DFT results

According to PBEsol, a Ge-for-Bi substitution in sodium bismuthide [P-3c1] (substitution level 1/6) has an energy of substitution of 1.8 eV.
At the r²SCAN level, CoNiB₂ (cobalt nickel boride) [Pmc2₁] shows a mass per unit volume of 7.463 g cm⁻³, an average nearest-neighbour interatomic distance of 1.939 Å, a length of lattice vector a of 2.967 Å, a unit-cell edge length b of 3.877 Å, a c-axis length of 5.387 Å and a mean interatomic distance between cobalt and its 7 nearest neighbouring atoms of 2.118 Å.
According to r2SCAN+D3(BJ), silicon diselenide [P-4m2] (remark: doubtful) has a reciprocal of the direction-averaged inverse hole effective mass of 0.703 m_0.
According to GW (G₀W₀@PBE), the (010) surface of Hg₂SeTe [Pmn2₁] (9.0 Å slab) has a calculated VBM–CBM gap of 1.3 eV.
At the PET-MAD-S 1.6 (machine-learned potential) level, Ga₂Al₂AsSb₃ [Cm] shows a Debye temperature Θ_D from the average sound velocity of 278.4 K.
At the GAM level, the (110) surface of Mn₃IrSi (manganese iridium silicide) [P2₁3] (8.8 Å slab) (remark: doubtful) shows a workfunction of 4.5 eV.
At the HSE06 level, bismuth oxyselenide [C2/c] shows a calculated VBM–CBM gap of 1.9 eV.
At the PBEsol level, the (0001) surface of SrAg₂S₂ (strontium silver sulfide) [P-3m1] (13.8 Å slab) shows an ionization energy of 4.6 eV.
According to r²SCAN, a neutral missing Hf atom in Hf-Mn-Ir compound HfMnIr₂ [Fm-3m] (32-atom host supercell) has a mean radial shift ⟨Δr⟩ of the defect's first neighbours (negative if inward) of -0.034 Å and a maximum host-atom displacement of 0.069 Å.
According to SevenNet-0 (machine-learned potential), a neutral Al-on-P antisite (site 2 of 3) in Al₇P₆As [Imm2] (28-atom cell, μ_i = μ_i(pure element)) has an E_f of 2.9 eV.
At the r²SCAN level, the (11-20) surface of GaAlAs₂ (gallium aluminum arsenide) [P-3m1] (9.4 Å slab) (remark: doubtful: the cell's symmetry or starting geometry may have kept it from a lower structure) shows an average nearest-neighbour interatomic distance of 2.536 Å, a distance between the top and bottom atomic planes of the slab of 9.469 Å and a smallest interatomic separation of 2.359 Å.
According to vdW-DF2, TiNb₂Si₂ (titanium niobium silicide) [P4/mbm] (remark: doubtful: it includes the strain energy of another functional's geometry) has a heat of formation of -0.5 eV/atom.
According to SevenNet-l3i5 (machine-learned potential), Pb8Se5S [C2/m] has a transverse sound velocity v_t of the polycrystalline aggregate of 0.740 km/s and a Debye temperature Θ_D from the average sound velocity of 79.68 K.
At the LDA level, the (110) surface of Y-Sc-Rh-Pt compound YScRhPt [P4mm] (7.0 Å slab) (remark: doubtful: it includes the strain energy of another functional's geometry) shows an E_surf of 1.5 J/m^2.
At the HSE06 level, a neutral missing As atom (site 5 of 5) in In₂Ga₂BAs₅ [Cm] (50-atom cell, μ_i = μ_i(pure element)) (remark: doubtful: it includes the strain energy of another functional's geometry) shows an E_f of 2.0 eV.
At the rVV10 level, a 2D sheet of HfPt₃Se₈ (hafnium platinum selenide) [C2/m] (1-layer slab) shows a calculated VBM–CBM gap of 0.6 eV.
According to r²SCAN, a neutral Sc-on-Y antisite in Y-Sc-Pd-In compound YSc₂Pd₄In [R-3m] (32-atom host supercell) has a density of electronic states g(E) within roughly 0.4 eV on either side of the Fermi level of 0.566 states/eV per atom.
At the r2SCAN+SOC level, a Na-for-Ca substitution (14-fold site) in Ca-Pd-Au-In compound Ca₂PdAu₃In₂ [P3m1] (substitution level 1/8) (remark: doubtful: it includes the strain energy of another functional's geometry) shows an energy of substitution of 1.5 eV.
At the r²SCAN level, a neutral C-on-N antisite (site 2 of 5) in Nb₆WC₂N₅ [P1] (28-atom host supercell) shows a density of electronic states g(E) within roughly 0.4 eV on either side of the Fermi level of 0.347 states/eV per atom.
According to HSE06, cubic rhenium trioxide [Pm-3m] has a density of electronic states g(E) within roughly 0.4 eV on either side of the Fermi level of 0.197 states/eV per atom.
At the HSE06+D3(BJ) level, a neutral Te vacancy (site 1 of 2) in ScSb3Se4Te2 [P1] (30-atom cell, from the pure elements) shows an E_f of 1.8 eV.
According to PBEsol, Ti4Ru5Ga [P4/mmm] has a density of electronic states g(E) within roughly 0.4 eV on either side of the Fermi level of 0.318 states/eV per atom.
At the r2SCAN+rVV10 level, Sr2MnGe2OS6 [P-421m] (remark: not the ground state) shows a largest atomic spin magnetic moment of 4.321 μ_B.
At the MACE-MPA-0 (machine-learned potential) level, a neutral Co vacancy in TiCoAl2 [P4/mmm] (32-atom cell, from the pure elements) shows an E_f of 1.0 eV.